Computed values

HSE06-D3(BJ)//r2SCAN+rVV10 gives the etch step (*O)2TiF2 + HF(g) → (*O)TiF3 + *OH (HF breaking the Ti-O back bond; once the site has reacted with 1 HF; Ti in place of the reacting Si atom; the site also has a dative bond to *OH) on OH-terminated SiO₂(101) (α-cristobalite, single silanols, 4.9 OH nm⁻²) (simulation box with 1.63 nm² in-plane area) (remark: r2SCAN+rVV10 missed its lab check on barriers) an activation barrier relative to the adsorbed reactants of 0.65 eV, a TS energy relative to isolated reactants of -0.02 eV and a reverse barrier from an intermediate of 0.35 eV.